Computed values

According to PET-OMAD-S (machine-learned potential), CaRuP (P4/nmm, no. 129) (remark: without LO-TO splitting) has an ω_max(Γ) of 352 cm-1.
At the PET-OMAD-S (machine-learned potential) level, Ba2AgIn2 (C2/m, no. 12) (remark: without LO-TO splitting) shows an ω_max(Γ) of 143 cm-1.
At the DFT (PBEsol) level, ordered Hg0.6Zn0.4Te (Imm2, no. 44) (remark: without LO-TO splitting) shows an ω_max(Γ) of 178 cm-1.
At the PET-OMat-S (machine-learned potential) level, TiV2Ir (F-43m, no. 216) (remark: without LO-TO splitting) shows an ω_max(Γ) of 280 cm-1.